Simulation summary

Crystal & Functional & Remark & Dens. [g/cc] & Young modulus [GPa] & CN_avg & Bond length averaged over all bonds [Å] & Energy of formation ΔE$_f$ [eV/atom] \\
\hline
a-Ga$_{10}$Ge$_{18}$Sb$_{32}$S$_{40}$ & r²SCAN+rVV10 & a learned potential made the glass & 4.504 & 34.1 & 3.01 & 2.513 & -0.210 \\
a-Ge$_5$Te$_{50}$S$_{45}$ & r²SCAN+rVV10 & a learned potential made the glass & 4.335 & 15.7 & 2.23 & 2.494 & 0.0729 \\